Calculated properties

gas-phase addition of BH3 to MoOF4 to form MoH(BH2O)F4 | PBE0-D3(BJ)//ωB97X-D3(BJ) (remark: not checked against measurements; a species has a lower, rearranged form) | heat of reaction ΔH at 298 K: 3.1 kJ/mol